First-principles data

Calculations on a Zn atom (neighbours O at 1.90, 2.00, 2.02 and 2.09 Å; nearest metal Zn at 2.80 Å; 4.15 Å from the defect) at an O vacancy holding two H (charge +1; as H2; the missing O was bonded to 2 Ga and 2 Zn; nearest metals Ga at 2.2 Å, Ga at 2.3 Å, Zn at 2.3 Å, Zn at 2.4 Å and Zn at 3.4 Å) in amorphous gallium zinc oxide with an atomic Ga:Zn ratio of 2:1 with r2SCAN (remark: a learned potential made the glass; this form is never the stable one in HSE06) yield an integrated s spin density within the atom's PAW sphere of 0.002 electrons, a spin-up minus spin-down p occupancy of the atom's PAW sphere of 0.001 electrons and a d-projected spin population within the atomic PAW sphere of 0.001 electrons.